Simulation summary

zinc blende CdS(110), 6.2 Å film by LDA => surface energy σ 0.64 J/m^2
GaNbS₂Se₂ [#6], sheet, 1 layer by SevenNet-l3i5+D3(BJ) (machine-learned potential) => cleaving energy 0.48 J/m^2